First-principles data

Within HSE06 hybrid DFT, a substitutional chlorine impurity at the oxygen site (Cl_O) in monoclinic ZrO2 (charge 0, spin 1/2, on the O site with 3 Zr at a mean 2.09 Å, about C1 symmetry, nucleus: Zr with 7 O at 2.06 to 2.28 Å, 3.12 Å from the atom with the most spin) (remark: hardly checked against measurements for such a metal; much of the isotropic part may be the PAW potential's error; the isotropic part is numerically unsure by about 3 MHz; the orbital term is left out, and may be large; the isotropic part lacks core polarization) is found to have an isotropic ⁹¹Zr hyperfine coupling a of 30.8 MHz. Within LAK on r2SCAN geometries, a Zn atom (bonded to 4 O; 2.49 Å from the defect) at interstitial H (charge +1; as a hydroxyl; nearest metals Zn at 2.5 Å, Zn at 2.5 Å, Zn at 2.6 Å, Zn at 2.7 Å and Ga at 3.2 Å) in amorphous In-Ga-Zn oxide (In:Ga:Zn = 1:1:4) (remark: such values missed their lab check; a learned potential made the glass; the sign means little, as η is near 1) is found to have a quadrupole coupling C_Q of ⁶⁷Zn of -16.4 MHz. The reaction Hf* + 4 F* + 2 SiBr4(g) → Hf vacancy + HfF2Br2(g) + 2 SiFBr3(g) at a top Hf atom (originally bonded to 6 F) on non-crystalline HfOF2 (A = 1.39 nm² per surface cell) was studied in rev-vdW-DF2//r2SCAN+rVV10 (remark: r2SCAN+rVV10 missed its lab check on which materials etch; one site of one small amorphous model), where its overall reaction energy per atom removed equals 1.73 eV. Within transition-state theory on ωB97M-V//r2SCAN+rVV10, the reaction MoO2Cl2 → MoO2Cl* + Cl* at a full inhibitor layer of butanethiol (bound by BuSH + OH* → C4H9S* + H2O; 3.3 per nm²), less one molecule per cell, on amorphous HfO2 with 6.7×10¹⁴ OH/cm² (1.19 nm² supercell, gas pressure 10 Pa) (remark: not checked against measurements; from a constrained structure, not a true saddle; one patch of a glass that a learned potential made; with estimated vibrations) is found to have a log10 of the rate constant of the reaction from the adsorbed state in s⁻¹ (400 °C) of 11.3. Within HSE06 hybrid DFT, an O atom (bonded to 1 C at 1.29 Å and 1 Si at 1.69 Å with an angle of 140°; bonded to the added C; 1.5 Å into the amorphous SiO2 from the interface at the C face (000-1) of 4H-SiC) at interstitial C (charge +2; 1.0 Å into the amorphous SiO2 from the interface at the C face (000-1) of 4H-SiC) in a stack of polar-face SiO2/4H-SiC interface model 3 (remark: one small model of the interface; atoms move off their sites; a lower structure may be missing) is found to have an intrinsic-atomic-orbital (IAO) charge of O (ground state) of -0.50 e. Within HSE06 on r2SCAN geometries, an In atom (bonded to 4 O at 2.04 to 2.12 Å) in amorphous In2O3 (a-In2O3) (pristine, quenched model 3) (remark: such values missed their lab check, which had only other elements; a learned potential made the glass) is found to have a quadrupole coupling C_Q of ¹¹⁵In of 195 MHz. Within PBE0-D3(BJ)//ωB97X-D3(BJ), the gas-phase reaction MoO2Br2 + Si(OH)(OSiH3)3 → MoO(OSi(OSiH3)3)(OH)Br2 (second reactant: a molecular model of a lone silanol; surface modeled: silica) (remark: not checked against measurements) is found to have an activation enthalpy at 298 K (from separated reactants, singlet path) of 49.1 kJ/mol. Within TASK, nitrogen vacancy (V_N) in the vicinity of the Si2N2O/Si(001) interface (0.4 Å into Si from interface 2, 3-fold Si-coordinated site) (remark: one site in one model; one charge is only metastable; the same calculation in HSE06 missed its lab check) is found to have a transition level above valence band of Si (+1/0) of 1.09 eV. the aqueous cleavage of the Si-O bond of Si(OH)3-OH by NH2O⁻ (3 further explicit waters, etchant at 1 mol/L, associative path) was studied in LC-ωPBE-D3(BJ)/SMD//B3LYP-D4 (remark: this method missed its lab check), where its Gibbs energy barrier at 25 °C (largest rise from the reactants or any minimum reached first) equals 78.5 kJ/mol and its log10 of the Eyring rate per bond in s⁻¹ (25 °C, 1 mol/L of etchant) equals -1.0. Within a collision-limit estimate on CCSD(T)//PBE0-D3(BJ), the gas-phase reaction Cr(CO)5 → Cr(CO)4 + CO (remark: not checked against measurements) is found to have a log10 of an upper bound on the high-pressure rate constant in s⁻¹ (200 °C) of 0.4, a log10 of an upper bound on the high-pressure rate constant in s⁻¹ (300 °C) of 3.6 and a log10 of an upper bound on the high-pressure rate constant in s⁻¹ (400 °C) of 5.7. Within transition-state theory with Eckart tunneling on PW6B95-D3(BJ)//ωB97X-D3(BJ), the gas-phase abstraction Ru(EtCp)2 + OH → Ru(cyclo[C(CHCH3)CHCHCHCH])(EtCp) + H2O (remark: not checked against measurements; overstated, as the saddle lies below the reactants) is found to have a log10 of the rate constant in cm³ molecule⁻¹ s⁻¹ (100 °C, high-pressure limit) of -10.0, a log10 of the rate constant in cm³ molecule⁻¹ s⁻¹ (200 °C, high-pressure limit) of -10.6, a log10 of the rate constant in cm³ molecule⁻¹ s⁻¹ (300 °C, high-pressure limit) of -11.0 and a log10 of the rate constant in cm³ molecule⁻¹ s⁻¹ (400 °C, high-pressure limit) of -11.2. a Pca2_1 Hf0.5Zr0.5O2 (111) slab in vacuum (5 cation layers) (polar axis c, Hf and Zr in alternate planes, with 1 × (O²⁻ added on the positive face and O²⁻ taken off on the negative face) per 45 Å² cell) was studied in r2SCAN on r2SCAN+rVV10 geometries (remark: not checked against measurements), where its energy of the crystal that it was cut from relative to the bulk monoclinic (P21/c) phase equals 54.6 meV per cation. Within r2SCAN meta-GGA, V_Ga at the Ga core of the 90° Shockley partial dislocation in As1 Ga1 [No. 216] (Burgers vector 1/6⟨112⟩, line along ⟨110⟩, glide plane (111), core structure: glide set, with the double-period reconstruction, one defect per 16.0 Å of line) (remark: this method missed its lab check in Si) is found to have a binding energy to the dislocation (positive if they attract, charge 0) of 2.03 eV. Cl substituting for Ni at the coincidence interface of Si-terminated NiSi2(111) with Ti-terminated TiN(111) (energetically preferred site, 0.88 nm² of interface per solute atom, 7:12 surface cells matched at 10.9°, mismatch strain of -2.8% and -2.8% taken up by TiN) was studied in r2SCAN meta-GGA (remark: an idealized interface, with no sites tried inside the TiN), where its shortest Cl-Ti distance from the solute equals 2.29 Å, its shortest Cl-Si distance from the solute equals 2.60 Å, its Bader charge of the Cl solute equals -0.89 e, its Hirshfeld magnetic moment of the Cl solute equals 0.00 μB and its Voronoi volume of the Cl solute equals 15.8 Å³. The reaction C2H2(g) → C2H2* (addition to dangling bonds; one C atom bonds to each site) at the two atoms of one dimer (bare Si and bare Si) on otherwise H-covered 3C-SiC(001)-2×1 (1.52 nm² cell) was studied in r2SCAN+rVV10 (remark: not checked against measurements), where its reaction energy (from the separated reactants to the product) equals -3.63 eV. the gas-phase electron–TiCl3I collision process yielding the TiCl3⁺ fragment ion, a neutral I atom and 2 free electrons was studied in B2GP-PLYP-D3(BJ)//ωB97X-D3(BJ) (remark: not checked against measurements), where its thermochemical threshold energy at 0 K equals 11.47 eV. Within DD-r2SCAN + one-dimensional multiphonon theory with HSE06 coupling, the hydrogen-carbon pair (H_i–C_Si) in β-Si3N4 [No. 176] (total magnetic moment 0 μB for q = +1 and 1 μB for q = 0) (remark: one charge is never the lowest (negative U); one vibration describes it poorly; such values missed their lab check badly, and real capture can be far faster) is found to have a direct multiphonon capture cross-section at 300 K (hole capture at charge 0) of 3e-22 cm². Within B2GP-PLYP-D3(BJ)//ωB97X-D3(BJ), the gas-phase dissociation AuMe2(PMe3) → AuMe(PMe3) + CH3 (remark: not checked against measurements) is found to have a bond dissociation energy at 0 K of 0.16 eV. Within rev-vdW-DF2, scission of surface-bound CH2NH2 into surface-bound CH2 and NH2 on the Hf/N termination of HfN(100) (remark: the program warned about an electronic state) is found to have a C-N distance in the transition state (breaking bond) of 2.35 Å, a magnitude of the transition state's imaginary frequency (rigid slab) of 332 cm-1, a net Bader charge on the adsorbate in the transition state of -1.00 e and a zero-point correction to the forward barrier of -0.18 eV. the gas-phase reaction SbH2(iBu) → SbH3 + Me2C=CH2 was studied in transition-state theory on r2SCAN-D4//PBE0-D3(BJ) (remark: not checked against measurements), where its log10 of the high-pressure rate constant in s⁻¹ (200 °C) equals -10.4, its log10 of the high-pressure rate constant in s⁻¹ (300 °C) equals -6.2 and its log10 of the high-pressure rate constant in s⁻¹ (400 °C) equals -3.2. Within harmonic transition-state theory on optB88-vdW//rev-vdW-DF2, Si(CH3)2* dissociation into SiCH3* and CH3* on Ni(111) (remark: the same calculation in rev-vdW-DF2 missed its lab check on barriers) is found to have a log10 of the forward rate constant in s⁻¹ (200 °C) of 6.7, a log10 of the forward rate constant in s⁻¹ (300 °C) of 7.7, a log10 of the forward rate constant in s⁻¹ (400 °C) of 8.4 and a log10 of the backward rate constant in s⁻¹ (300 °C, per site at unit coverages) of 7.4. Within r2SCAN+rVV10, one Mo atom on free-standing monolayer 1H-MoS2 with O in place of one S of the upper face (at the transition state for passing through) is found to have a height above the sheet's mid-plane of 0.27 Å, a Bader charge of Mo of 1.20 e, a Hirshfeld moment of Mo of 0.00 μB, a net spin moment of 0 μB, a shortest Mo-O distance of 2.10 Å and a shortest Mo-S distance of 2.31 Å. An F atom (bonded to C; one of 2 alike) of gaseous carbonyl fluoride (COF2) (isolated-molecule calculation) was studied in r2SCAN ΔSCF on r2SCAN+rVV10 geometries, where its core-level F 1s binding energy (from the vacuum level, calibrated to one measured line) equals 695.54 eV, its core-level F 1s binding-energy shift (relative to F bonded to H in gaseous HF) equals 1.23 eV, its initial-state part of the F 1s shift (relative to F bonded to H in gaseous HF) equals 2.36 eV and its final-state (screening) part of the F 1s shift (relative to F bonded to H in gaseous HF) equals -1.13 eV. Within RPBE//rev-vdW-DF2, the RhF6 + AlCl3 → RhF5 + AlCl3F reaction with all species adsorbed on Al/Rh-terminated RhAl(110) (remark: only an estimate, as no saddle converged; the top lies below the separated reactants or products) is found to have an activation barrier from the separately adsorbed reactants of -1.20 eV. A C atom (in C7H18NSi, which has no bond to the surface; bonded to 3 H and Si; C-Si 1.85 Å; one of 2 alike) of reacted trimethyl(pyrrolidino)silane (turned into C7H18NSi (with H from the slab, with no bond to the surface)) on TiN(111) covered by 2/3 ML O + 1/3 ML OH, both on the N sites that continue the bulk lattice (adsorbate coverage of 1.08 per nm²) was studied in RPBE ΔSCF on r2SCAN+rVV10 geometries (remark: not checked against measurements; an idealized termination; other products may be lower; the hole is probably overscreened in this small cell; a charge-transfer final state, so the main line may lie higher), where its core-level C 1s binding-energy shift (relative to C bonded to 3 H and Si in gaseous SiMe3(NC4H8), after adding the adsorbate-free surface's work function) equals -0.46 eV. Within BEEF-vdW on rescaled rev-vdW-DF2 geometries, I in place of one Si atom in the top plane of the Ru/Si-terminated CsCl-type RuSi(110) surface (I relaxes off the site) (remark: the same calculation in rev-vdW-DF2 missed its lab check on pure metals) is found to have a substitution energy (I taken from gaseous HI minus ½ H2, Si returned to solid Si) of -0.02 eV and a segregation energy (from the like site 4.2 Å deep, negative if this site is favored) of -5.31 eV. Within LAK on r2SCAN geometries, 4H-SiC (P63mc) with As on 1.56% of the Si sites (7.6×10²⁰ cm⁻³) (periodic array of neutral dopants, site beside 4 C (quasi-cubic), at the undoped r2SCAN lattice, site symmetry 3m, no spin-orbit coupling) (remark: not checked against measurements; another form is close in energy, and other methods may prefer it) is found to have a shift on doping of the lowest level into which the conduction band edge splits of -0.112 eV, a spectral weight of the lowest level into which the conduction band edge splits of 25 %, a shift on doping of the second-lowest level into which the conduction band edge splits of -0.045 eV and a spectral weight of the second-lowest level into which the conduction band edge splits of 72 %. Within HSE06 (partly with r2SCAN force constants) + T-matrix and Boltzmann transport, Re on Al's site in alpha-Al2O3 [R-3c] (charge +1, 3 unpaired electrons, no free-carrier scattering, 1e20 defects/cm³) (remark: the same calculation in r2SCAN missed its lab check on dopants that give free carriers; leaves out scattering by the defect's spin or reorientation) is found to have a mean phonon-defect scattering rate from the mass change alone (2 THz) of 4.6 ns⁻¹, a mean phonon-defect scattering rate from the mass change alone (3 THz) of 78 ns⁻¹, a mean phonon-defect scattering rate from the mass change alone (4 THz) of 550 ns⁻¹, a mean phonon-defect scattering rate from the mass change alone (6 THz) of 82 ns⁻¹, a mean phonon-defect scattering rate from the mass change alone (8 THz) of 68 ns⁻¹ and a mean phonon-defect scattering rate from the mass change alone (12 THz) of 42 ns⁻¹. Within PBE0-D3(BJ) on r2SCAN+rVV10 geometries, the reaction Si-H + H2S → Si-SH + H2 of one molecule with one Si-H bond in amorphous SiN:H containing 20 at.% hydrogen (modeled as Si44N62H26) (minimum over the sampled bonds of this type) (remark: barely checked against measurements; the glass is a bond-switching model; probably about 0.2 eV too low, to judge by coupled cluster on molecules) is found to have a transition-state energy (relative to the free gas and the empty glass) of 0.95 eV. Ir(hfac)(CO) adsorbed on Ir(111) (hfac: hexafluoroacetylacetonate) was studied in rev-vdW-DF2, where its net Bader charge on the adsorbate equals -0.54 e, its work function change on adsorption (one adsorbate per 1.61 nm²) equals 0.09 eV and its highest harmonic wavenumber of the adsorbate equals 2989 cm-1. Within PW6B95-D3(BJ)//ωB97X-D3(BJ), the gas-phase reaction MoOF4 + C6H5OH → Mo(OC6H5)(OH)F4 (second reactant: a molecular model of a phenolic hydroxyl; surface modeled: an oxidised carbon mask, or a resist) (remark: not checked against measurements) is found to have a reaction enthalpy at 298 K of 6.0 kJ/mol. Br2 adsorbed on a bare RuAl(110) slab (coverage 1.00 per nm², reacted: split into 2 × Br (on Ru), 1 Br-Br bond opened) was studied in rev-vdW-DF2, where its shortest bond from adsorbate Br to surface Ru equals 2.57 Å.